DFT (r2SCAN) run on tetragonal Cs4CaP [P4/nmm] finished: shear modulus G = 3 GPa, modulus of elasticity = 7 GPa
hybrid DFT (HSE06) run on gamma-GeTe [Pnma] finished: calculated band gap = 0.57 eV; vs expt.: GeTe (amorphous): optical gap = 0.7 eV (amorphous)
DFT (r2SCAN) run on tetragonal PdAl2O4 [I-42d] finished: shear modulus G = 52 GPa, modulus of elasticity = 136 GPa
r2SCAN+rVV10 run on SrBi2O4 [Pbam] finished: magnetic moment = 0.00 Bohr magnetons per atom
DFT (r2SCAN) run on MgPd2Ag [I4/mmm], spin-orbit: if heavy finished: r2SCAN resistivity of a square wire of width 8 nm at room temperature, including any spin-orbit correction = 13.9 μΩ cm
DFT (r2SCAN) run on tetragonal ZrNb2C3(110) surface [P4/nmm] finished: E_surf = 1.49 J m-2
HSE06+D3 run on TiNbO4(OH) [Pnma] finished: magnetic moment = 0.00 Bohr magnetons per atom
DFT (r2SCAN) run on tetragonal Na3MgP [P4/nmm] finished: E_form = -0.45 eV atom⁻¹